According to harmonic transition-state theory on r2SCAN+rVV10//rev-vdW-DF2, MoF5* → MoF4* + F* on Mo(110) (remark: the same calculation in rev-vdW-DF2 missed its lab check on barriers; it probably has a faster way to split) has a log10 k_fwd (s⁻¹) at 200 °C of 11.4, a log10 k_fwd (s⁻¹) at 300 °C of 11.6, a log10 k_fwd (s⁻¹) at 400 °C of 11.7, a log10 of the reverse reaction rate per site in s⁻¹ at unit coverages and 300 °C of 6.1 and a reactive sticking coefficient at 300 °C (log10) of 0.0.